Calculated properties

[HSE06 with spin–orbit coupling] VRuAs [No. 216]: intrinsic Seebeck coefficient at 600 K with DOS scattering = -32 μV/K, intrinsic Seebeck coefficient at 900 K with DOS scattering = 54 μV/K
[r2SCAN] LaIrCd [No. 63], iridium-193 Mössbauer spectra: nuclear quadrupole splitting of Ir = 4.11 mm/s, principal EFG component Vzz at the Ir site = 24.2 ×10²¹ V/m², iridium electric field gradient (EFG) asymmetry parameter = 0.80